Simulation summary

formula; space group; system; method; remark; result
gas-phase oxidative addition RhCp + CH3OH → RhH(CH3O)Cp; -; -; PW6B95-D3(BJ)//ωB97X-D3(BJ); the same calculation in ωB97M-V missed its lab check on activation energies; activation enthalpy at 298 K relative to the separated reactants on the singlet surface 9.0 kJ/mol
clean (100) surface of TiN; -; "reaction Ru(EtCp)(dmpd) → Ru(EtCp)* + dmpd* (Ru(EtCp)(dmpd) = (2,4-dimethylpentadienyl)(ethylcyclopentadienyl)ruthenium) at a full inhibitor layer of butylphosphonic acid (bound by BuPO3H2 → PC4H10O3* + ½ H2; 5.6 per nm²), less one molecule per cell,, 1.78 nm² cell"; optB88-vdW//r2SCAN+rVV10; "not checked against measurements; a surface atom is drawn up, over an unknown barrier; from a constrained structure, not a true saddle; its electronic state is in doubt"; "transition-state level, with the zero of energy at the separated reactants 7.05 eV; activation energy from the adsorbed state 7.97 eV; TS energy on the inhibited surface relative to that on the uninhibited surface, each at its best site 7.06 eV"
gas-phase ligand exchange SiH2I2 + SiH2Cl2 → SiH2ClI + SiH2ClI; -; -; ωB97X-D3(BJ); -; "internuclear separation of the reacting Si–I bond in the first reactant 2.41 Å; Mayer bond index for the Si-I bond that reacts in the first reactant 1.18; Hirshfeld atomic charge on silicon in reactant 1 0.24 e; Si–Cl bond length (reacting bond, second reactant) 2.04 Å; MBO(Si–Cl) for the reacting bond in the second reactant 1.18; Hirshfeld charge on Si in the second reactant 0.35 e"
a (100) superlattice of anatase TiO2 and SnO2; -; 1 and 1 cation planes in turn, stress-free, space group Pmma; r2SCAN+rVV10; not checked against measurements; "average bond length at the Sn sites 2.036 Å; shortest Sn–X bond (X = any bonded atom) 1.995 Å; effective co-ordination number of tin 5.9; largest Sn displacement magnitude u_max from ideal positions 0.06 Å; average bond length at the Ti sites 1.968 Å; shortest Ti–X bond (X = any bonded atom) 1.922 Å"
Sc(CH3NC(CH3)NCH2)(Me-amd)2 adsorbed on Al/Sc-terminated Al3Sc(111); -; Me-amd: N,N'-dimethylacetamidinate; rev-vdW-DF2; -; "shortest Sc-Al distance (adsorbate Sc, surface Al) 2.97 Å; shortest Sc(adsorbate)–Sc(surface) bond length 3.66 Å; shortest C-Al distance (adsorbate C, surface Al) 2.25 Å; shortest C-Sc distance (adsorbate C, surface Sc) 2.53 Å; shortest H-Sc distance (adsorbate H, surface Sc) 2.25 Å; shortest N-Al distance (adsorbate N, surface Al) 1.98 Å"
copper disulfide (CuS2); Pnnm; r2SCAN structure, axes c < a < b; LAK + Boltzmann transport with a constant mean free path; the same calculation in r2SCAN missed its lab check; "apparent carrier conc. n_Hall at 295 K (from magnitude of avg. RH) 3.72 ×10²² cm⁻³; Hall mobility μH at 295 K per nanometer of mean free path 1.37 cm2/V·s"
tetragonal PTO; P4mm; point defect Nb_Ti; r2SCAN with HSE06 band edges + a hydrogenic model with r2SCAN's band mass; "less sure for a partly filled d or f shell; the host's gap is unsure; this method missed its lab check"; "(+/0) donor level above the valence band 3.04 eV; (+/0) donor level below the conduction band 0.01 eV"
polar orthorhombic (Pca21) Hf0.5Zr0.5O2 with Y on 6.25% of the cation sites and compensating vacancies on 1.56% of the O sites; -; (111) film at +3% biaxial strain, one quasi-random Hf15Zr15Y2O63 cell, uniform polarization reversal with the polar and spacer layers swapping roles; r2SCAN+rVV10; not checked against measurements; "energy of the polarization-reversed state with respect to the starting state, for a fixed dopant arrangement 4.6 meV per formula unit; Ps = ΔP/2 along the c axis 37.0 μC cm⁻²; out-of-plane spontaneous polarization 20.8 μC cm⁻²"